Simulation summary

Formula	Symmetry	Functional	Bulk modulus K [GPa]	expt.
Pd12AgB4 (palladium silver boride)	Im-3, No. 204	r2SCAN	161	-
α-niobium(IV) oxide	-	r2SCAN	237	bulk modulus 234.19 GPa (tetragonal, 296 K, isothermal, Hill average from single-crystal constants, ultrasonic pulse)
La-Pt-Ag-Al compound La2Pt3AgAl4	P-4m2, No. 115	r2SCAN	115	-
Cu-Zn-Al compound Cu3ZnAl2	P4/mmm, No. 123	r2SCAN	137	-
Ti-Mn-Pd compound Ti2MnPd	P4/mmm, No. 123	r2SCAN	183	-
Nb-Ni-Al compound NbNiAl2	P4/mmm, No. 123	r2SCAN	164	-
ordered BiSb0.5As0.5	R3m, No. 160	r2SCAN+rVV10	32	-
V-Sn compound VSn	P6/mmm, No. 191	r2SCAN	86	-
Zr2Co2Pt	P4/mbm	r2SCAN	161	-
ScHfGaGe3	Amm2	r2SCAN	101	-
AlCa2GeP	P2_1/m, No. 11	r2SCAN	54	-
Y-Pt-Sn compound Y2PtSn	P2_1/m, No. 11	r2SCAN	82	-
Na4ThW4O16	I41/a	r2SCAN	46	-
Mg-Zn-Ga-Al compound MgZnGaAl2	I4mm, No. 107	r2SCAN	72	-
SeTe2Zn3	Cc, No. 9	r2SCAN+rVV10	57	-
Zr-Ni-Sn compound ZrNi9Sn2	P4/mmm, No. 123	r2SCAN	187	-
CSb2Sc4	I4/mmm, No. 139	r2SCAN	84	-
Ba2MgRuO6	Fm-3m	r2SCAN	135	-
Ba2Pd6SiB	R-3m	r2SCAN	102	-
LiAg2Ge	Fm-3m	r2SCAN	76	-
GaAl2VO6 (gallium aluminum vanadium oxide)	R3, No. 146	r2SCAN+U	239	-
triiron silicide (Fe3Si)	Pm-3m, No. 221	r2SCAN	168	-
C20H14N2	P-1, No. 2	r2SCAN+rVV10	13	-
Ti-Pd-Au compound Ti2Pd2Au	Cmcm, No. 63	r2SCAN	167	-
Sc2Ni3RhSi4 (scandium nickel rhodium silicide)	P-4m2, No. 115	r2SCAN	168	-
Sc-Mg compound Sc4Mg	I4/mmm, No. 139	r2SCAN	53	-
Mn-Co compound Mn2Co	C2/m, No. 12	r2SCAN	115	-
VO(AsO4)	P21/c	r2SCAN	46	-
Fe3O10P2	P2_1/c, No. 14	r2SCAN+U	111	-
CsPrHgSe3 (cesium praseodymium mercury selenide)	Cmcm, No. 63	r2SCAN+rVV10	26	-
C12H12N2O16Yb2	P-1	r2SCAN+rVV10	36	-
Sr-Pd-Au compound Sr3Pd7Au2	R-3m, No. 166	r2SCAN	101	-